CaV2HP3O12 in P2_1/c by hybrid DFT (HSE06) -> theoretical band gap 2.87 eV
YNaAs2O7 in C2 by hybrid DFT (HSE06) -> theoretical smallest valence-to-conduction band separation at the same k-point 5.88 eV, theoretical band gap including spin-orbit coupling 5.79 eV
LaAsP in P2_1/c by DFT (r2SCAN) -> theoretical smallest valence-to-conduction band separation at the same k-point 0.99 eV
Sn7Pd5 in I4mm by DFT (r2SCAN) -> spectral width of the indefinite-permittivity range 0.00 eV, average interband contribution to Im(ε) in the 800–2500 nm range 56
Al2Ga3La3 in Cmcm by DFT (r2SCAN) -> Vzz at the Al nucleus 0.55 ×10²¹ V/m², quadrupole asymmetry parameter for aluminum 0.05, modulus of the aluminum nuclear quadrupole coupling e²Qq/h 1.96 MHz, maximum aluminum nuclear quadrupole resonance (NQR) frequency 0.587 MHz
Hg2CuAgF8 in P-1 by DFT (r2SCAN) -> absolute value of the spin moment μS at the Ag site (SOC included) 0.54 μ_B, absolute value of the spin moment μS at the Cu site (SOC included) 0.71 μ_B
Zr2Ni9Al in P4/mmm by DFT (r2SCAN) (remark: metallic, and in good metals electrons carry most of the heat) -> B/G 2.14, longitudinal elastic wave velocity (vl) 6.09 km s⁻¹, transverse speed of sound 3.27 km s⁻¹, Debye sound velocity vD 3.65 km s⁻¹, Debye temperature θD 472 K, theoretical minimum κL 1.3 W/m·K
GdCeAs in I4/mmm by DFT (r2SCAN) -> magnetisation μ0M 1.08 T, spin polarization of the density of states at the Fermi level -31 %
Sn2InMg2Sr in P-3m1 by DFT (r2SCAN) -> interband ε2 at 3 eV 15, interband ε2 at 5 eV 4.5
Ga8PdLa2 in P4/mmm by DFT (r2SCAN) -> modulus of the palladium nuclear quadrupole coupling e²Qq/h 39.3 MHz, maximum palladium nuclear quadrupole resonance (NQR) frequency 11.8 MHz
PbRaSe2 in Pmm2 by r²SCAN+rVV10 shifted to the HSE06 gap -> static index of refraction (electronic only) 2.84, optical permittivity ε_opt 8.04, optical constant n at 589 nm 3.55, long-wavelength birefringence 0.351, birefringence Δn at 589 nm 1.063, absorption threshold for vertical transitions at α = 1 μm⁻¹ 1.72 eV
AgSe6I2 in P-1 by r²SCAN+rVV10 -> Ag 4d partial density of states at the Fermi level per eV per Ag atom 0.73, Se 4p partial density of states at the Fermi level per eV per Se atom 0.38, I 5p partial density of states at the Fermi level per eV per I atom 0.79
GaNa3K2Br6 in C2/m by hybrid DFT (HSE06) -> theoretical smallest valence-to-conduction band separation at the same k-point 4.27 eV, theoretical band gap including spin-orbit coupling 4.20 eV
BaGdAgSe2S in Cmcm by r²SCAN+rVV10 -> Vzz at the Ag nucleus -1.26 ×10²¹ V/m², quadrupole asymmetry parameter for silver 0.43, Vzz at the Ba nucleus -0.52 ×10²¹ V/m², quadrupole asymmetry parameter for barium 0.49, modulus of the barium nuclear quadrupole coupling e²Qq/h 2.98 MHz, maximum barium nuclear quadrupole resonance (NQR) frequency 1.55 MHz
Sn6Pd4Ca in I-42m by DFT (r2SCAN) -> interband ε2 at 3 eV 13, interband ε2 at 5 eV 6.7
Cs2Rb2CdP2 in R-3m by r²SCAN + spin-orbit coupling -> spin splitting of the valence band 0.00 meV, linear-in-k valence-band spin-splitting parameter 0.00 eV Å, spin splitting of the conduction band 0.00 meV, spin-splitting strength α in the conduction band 0.00 eV Å